Calculated properties

formula & system & functional & remark & substitution energy [eV] \\
\hline
hexagonal Ni3In & Cu substitutional on Ni (CuNi), site fraction 1/18 & DFT-HSE06 & doubtful: it includes the strain energy of another functional's geometry & 0.0 \\